Simulation summary

reaction of In(NH<sub>2</sub>)<sub>2</sub>F with NH<sub>3</sub> to form In(NH<sub>2</sub>)<sub>3</sub> and HF in the gas phase / ωB97X-D3(BJ) / interatomic distance R(In-N) of the newly created bond in the first product: 2.02 Å / BO_Mayer(In–N) of the new bond in product 1: 1.04 / Hirshfeld charge q(In) in the first product: 0.70 e / r(H–F) for the bond formed in the second product: 0.93 Å / BO_Mayer(H–F) of the new bond in product 2: 0.97
gaseous In(NMe3)⁻, triplet, in loosely held pieces, anion of: (trimethylamine)indium / ωB97X-D3(BJ) / In–N interatomic distance: 4.399 Å